Computed values

Q: What does DFT-LDA give for a neutral In-on-Al antisite (site 1 of 2) in InAl2GaS6 (space group R3) (30-atom cell)?
A: The average outward displacement of the defect's nearest neighbors is 0.131 Å and the largest displacement magnitude among host-lattice atoms is 0.173 Å.

Task: estimate the DFT (PBEsol) result for a neutral In vacancy in Y2ScInN4 (space group C2/m) (32-atom cell).
Answer: average outward displacement of the defect's nearest neighbors 0.140 Å and largest displacement magnitude among host-lattice atoms 0.151 Å